DFT results

rev-vdW-DF2 gives CCHCO/Ir(100) a shortest C–Ir bond length between adsorbate and surface of 1.95 Å, a max. C-C bond length (adsorbate) of 1.49 Å, an adsorbate C–H bond length of 1.10 Å and an adsorbate C–O bond length of 1.20 Å.